When Sc5Mo4Ru6 in No. 139 (wavelength: 633, thickness: 10) is calculated with PBEsol, the volume-normalized absorption cross-section of a small spherical particle in water, averaged over λ = 400–700 nm is 11.5 μm² per μm³, the volume-normalized absorption cross-section of a small spherical particle in water, averaged over λ = 700–1350 nm is 4.2 μm² per μm³ and the average interband ε_2 from 800 to 2500 nm is 47.9. When MgIr8 in No. 139 (wavelength: 633, thickness: 10) is calculated with PBEsol, the volume-normalized absorption cross-section of a small spherical particle in water, averaged over λ = 400–700 nm is 9.0 μm² per μm³, the volume-normalized absorption cross-section of a small spherical particle in water, averaged over λ = 700–1350 nm is 2.2 μm² per μm³ and the average interband ε_2 from 800 to 2500 nm is 107.9. We ran PBEsol on MgRh4Ir4 in No. 139 (wavelength: 633, thickness: 10) and found that its volume-normalized absorption cross-section of a small spherical particle in water, averaged over λ = 400–700 nm is 8.3 μm² per μm³, its volume-normalized absorption cross-section of a small spherical particle in water, averaged over λ = 700–1350 nm is 1.9 μm² per μm³ and its average interband ε_2 from 800 to 2500 nm is 118.3. When SrPd2Al2 in No. 139 (wavelength: 633, thickness: 10) is calculated with PBEsol, the volume-normalized absorption cross-section of a small spherical particle in water, averaged over λ = 400–700 nm is 40.5 μm² per μm³, the volume-normalized absorption cross-section of a small spherical particle in water, averaged over λ = 700–1350 nm is 3.2 μm² per μm³ and the average interband ε_2 from 800 to 2500 nm is 33.2.